With PBE, we obtain for AlMn2O4 [Imma] a heat of formation of -2.0 eV/atom. Calculations on ordered W0.4Mo0.6N [P-6m2] (under uniaxial strain of +0.8% in the [0001] direction) with PBE yield a mean strain normal to the load axis of -0.235 %. With PET-OMat-S (machine-learned potential), we obtain for ordered NbGe0.5Sn0.5 [P3m1] (remark: without LO-TO splitting) a highest phonon wavenumber at q = 0 (without LO–TO splitting) of 219 cm-1. Calculations on In4P2AsSb [P-42m] with MACE-MPA-0+D3(BJ) (machine-learned potential) yield a heat of formation of -0.1 eV/atom.